First-principles data

compound	symmetry	system	theory	remark	result
diamond (C)	-	oxygen at a substitutional site (O_C), net spin 0 μB at charge 0 and 1 μB at charge -1	DD-r2SCAN	the spin is unsure; may be a broken-symmetry spin state	ΔQ (0/-1) 0.64 amu^½ Å; largest shift in atomic position between the relaxed 0 and -1 charge states 0.14 Å
interstitial O near the interface of SiO2 on 4H-SiC(11-20)	-	3.5 Å into the amorphous SiO2 from interface 1, bonded to 1 O + 1 Si at charge +1, bonded to 2 Si at charge -2	HSE06	one site in one model; not converged with the cell's size; its depth differs with its charge; this method missed its lab check; includes rebonding	ΔQ (0/-2) 17.7 amu^½ Å
β-Si3N4	-	carbon dopant on a silicon site (C_Si), net spin 1 μB at charge -1 and 0 μB at charge -2	HSE06	one charge is never the lowest (negative U)	ΔQ (-1/-2) 2.30 amu^½ Å; largest shift in atomic position between the relaxed -1 and -2 charge states 0.41 Å
alpha-quartz SiO2	P3221	Al on Si's site next to As on Si's site, net spin 0 μB at charge 0 and 1 μB at charge -1	DD-r2SCAN	one charge is never the lowest (negative U)	ΔQ (0/-1) 5.05 amu^½ Å; largest shift in atomic position between the relaxed 0 and -1 charge states 0.59 Å
diamond cubic Si	Fd-3m	N on Si's site next to Pt on Si's site, net spin 0 μB at charge +1 and 1 μB at charge 0	r2SCAN	one charge is never the lowest (negative U)	ΔQ (+1/0) 1.30 amu^½ Å; largest shift in atomic position between the relaxed +1 and 0 charge states 0.08 Å
4H-SiC	P63mc	Al on Si's site next to a vacancy of Si, on the hexagonal site of Si and the quasi-cubic site of Si, net spin 2 μB at charge -1 and 3 μB at charge -2	DD-r2SCAN	the same atoms are lower as another defect; the spin is unsure; may be a broken-symmetry spin state; the pair isn't bound at some charges	ΔQ (-1/-2) 0.65 amu^½ Å; largest shift in atomic position between the relaxed -1 and -2 charge states 0.06 Å
zinc-blende GaAs	-	tin–vacancy complex (Sn_Ga–V_As), net spin 0 μB at charge +2 and 1 μB at charge +1	DD-r2SCAN	one charge is never the lowest (negative U)	ΔQ (+2/+1) 5.22 amu^½ Å; largest shift in atomic position between the relaxed +2 and +1 charge states 0.57 Å
c-BN	-	antisite boron on the nitrogen sublattice (B_N), net spin 1 μB at charge -1 and 0 μB at charge -2	DD-r2SCAN	-	ΔQ (-1/-2) 0.60 amu^½ Å; largest shift in atomic position between the relaxed -1 and -2 charge states 0.09 Å
wurtzite AlN	-	arsenic dopant on an aluminum site (As_Al), net spin 1 μB at charge -3 and 0 μB at charge -4	HISS	one charge is never the lowest (negative U); an unsure charge correction	ΔQ (-3/-4) 1.72 amu^½ Å; largest shift in atomic position between the relaxed -3 and -4 charge states 0.21 Å
wurtzite GaN	-	calcium–vacancy complex (Ca_Ga–V_Ga), net spin 0 μB at charge 0 and 1 μB at charge -1	r2SCAN	-	ΔQ (0/-1) 2.13 amu^½ Å; largest shift in atomic position between the relaxed 0 and -1 charge states 0.12 Å
In on P's site near the interface of Al2O3 on In-terminated InP(001)	-	7.8 Å into the InP from interface 2, the lower cation-terminated (001) face of InP against Al2O3, at a site bonded to 4 In	HSE06	one site in one model; includes a wider rearrangement of the stack; its depth differs with its charge; this method missed its lab check; includes rebonding	ΔQ (+4/+2) 17.7 amu^½ Å
Ge-I	-	phosphorus–phosphorus complex (P_Ge–P_Ge), net spin 1 μB at charge +1 and 0 μB at charge 0	r2SCAN	the pair isn't bound at some charges	ΔQ (+1/0) 2.34 amu^½ Å; largest shift in atomic position between the relaxed +1 and 0 charge states 0.11 Å
monoclinic HfO2	P21/c	C on O's site next to a vacancy of O, on the O site with 4 Hf neighbours at a mean 2.20 Å and the O site with 3 Hf neighbours at a mean 2.08 Å, net spin 1 μB at charge -1 and 0 μB at charge -2, in a metastable form at charge -2	HISS	-	ΔQ (-1/-2) 3.34 amu^½ Å; largest shift in atomic position between the relaxed -1 and -2 charge states 0.15 Å
alpha-Al2O3	R-3c	C on O's site, net spin 1 μB at charge +1 and 2 μB at charge 0	HISS	one charge is never the lowest (negative U)	ΔQ (+1/0) 3.96 amu^½ Å; largest shift in atomic position between the relaxed +1 and 0 charge states 0.68 Å
bixbyite In2O3	-	tellurium dopant on an oxygen site (Te_O), net spin 0 μB at charge +4 and 1 μB at charge +3	r2SCAN	it has rearranged away from the named sites; one charge is never the lowest (negative U)	ΔQ (+4/+3) 4.06 amu^½ Å; largest shift in atomic position between the relaxed +4 and +3 charge states 0.29 Å
ordered Hf0.5Zr0.5O2	Pc, no. 7	interstitial nitrogen (N_i), net spin 0 μB at charge -1 and 1 μB at charge -2	r2SCAN	one charge is never the lowest (negative U)	ΔQ (-1/-2) 3.53 amu^½ Å; largest shift in atomic position between the relaxed -1 and -2 charge states 0.42 Å
rhombohedral perovskite LaAlO3	-	chromium dopant on an aluminum site (Cr_Al), net spin 2 μB at charge +1 and 3 μB at charge 0	r2SCAN	-	ΔQ (+1/0) 1.61 amu^½ Å; largest shift in atomic position between the relaxed +1 and 0 charge states 0.08 Å
rutile GeO2	P42/mnm	vacancy of O, net spin 1 μB at charge +1 and 0 μB at charge 0	DD-r2SCAN	one charge is never the lowest (negative U)	ΔQ (+1/0) 2.66 amu^½ Å; largest shift in atomic position between the relaxed +1 and 0 charge states 0.19 Å
InGaZnO4	P2/m, no. 10	aluminum–vacancy complex (Al_Zn–V_In), with its cations ordered, on the In site with 6 O neighbours at a mean 2.19 Å, net spin 1 μB at charge -1 and 0 μB at charge -2	HSE06	-	ΔQ (-1/-2) 2.94 amu^½ Å; largest shift in atomic position between the relaxed -1 and -2 charge states 0.19 Å
cubic CdTe	-	fluorine dopant on a tellurium site (F_Te), net spin 1 μB at charge 0 and 0 μB at charge -1	HISS	one charge is never the lowest (negative U); it has rearranged away from the named sites	ΔQ (0/-1) 10.50 amu^½ Å; largest shift in atomic position between the relaxed 0 and -1 charge states 0.62 Å
interstitial H near the interface of SiO2 on relaxed Si0.25Ge0.75(001)	-	0.4 Å into the Si0.25Ge0.75 from interface 1, bonded to 2 Si at charge +1, bonded to 1 Si at charge -1	HSE06	one site in one model; its rebonding leaves an atom further out short of a bond; this method missed its lab check; includes rebonding	ΔQ (+1/-1) 7.3 amu^½ Å
V_O near the Al2O3/InAs(001) interface (In-terminated InAs)	-	3.2 Å into the amorphous Al2O3 from interface 2, the lower cation-terminated (001) face of InAs against Al2O3, at a site bonded to 3 Al	HSE06	one site in one model; one charge is only metastable; includes a wider rearrangement of the stack; a nearby site is lower; a lower state of another sort isn't counted; a lower structure may be missing; this method missed its lab check; includes rebonding	ΔQ (+2/0) 23.1 amu^½ Å